DFT results

Calculations on a Ni dopant on a Pt site (11-fold site) in diplatinum silicide (space group P31m) (1 of 18 replaced) with HSE12 yield a DOS within ~0.4 eV of EF of 0.127 states/eV per atom.
Calculations on Mn4FeNi15 (space group P4/mmm) with r2SCAN yield a DOS within ~0.4 eV of EF of 0.560 states/eV per atom, a spin polarization ratio near the Fermi energy of -32.86 % and a largest local spin magnetic moment μ_spin of 3.635 μ_B.
Calculations on a Cu dopant on a Sc site in rock salt scandium monosulphide (1 of 16 replaced) with LDA yield a DOS within ~0.4 eV of EF of 0.508 states/eV per atom.
With HSE06, we obtain for the neutral Cu vacancy (site 1 of 4) in Pt2AuCu9 (space group P4/mmm) (periodic cell with 48 atoms) a DOS within ~0.4 eV of EF of 0.209 states/eV per atom.
With optB88-vdW, we obtain for Y2PtSi3 (space group P6/mmm) a DOS within ~0.4 eV of EF of 0.337 states/eV per atom.
Calculations on a neutral In-on-Mg antisite in SrMg4In8 (space group C2/m) (26-atom cell) with HSE06 yield a DOS within ~0.4 eV of EF of 0.382 states/eV per atom.
Calculations on the neutral Sn vacancy (site 2 of 2) in La8Sn5Te (space group I-4) (periodic cell with 28 atoms) with r2SCAN yield a DOS within ~0.4 eV of EF of 0.912 states/eV per atom.
Calculations on the neutral Hf vacancy (6-fold site) in Hf3SnN2 (space group P6_3/mmc) (periodic cell with 36 atoms) with r2SCAN yield a DOS within ~0.4 eV of EF of 0.286 states/eV per atom.
With HSE06, we obtain for neutral La on the Ca site in CaMgLa2 (space group P4mm) (periodic cell with 32 atoms) a DOS within ~0.4 eV of EF of 0.933 states/eV per atom.
Calculations on Na substituting for Sn in alpha-Sn (space group Fd-3m) (1 in 32) with HSE12s yield a DOS within ~0.4 eV of EF of 0.201 states/eV per atom.
Calculations on a Cl dopant on a S site (site 4 of 4) in In3GaS4Te2 (space group Cm) (1 of 12 replaced) with EV93 yield a DOS within ~0.4 eV of EF of 0.105 states/eV per atom.
Calculations on a neutral Mo-on-Si antisite in MoRu2Si (space group P4/mmm) (32-atom cell) with PBEsol yield a DOS within ~0.4 eV of EF of 0.591 states/eV per atom.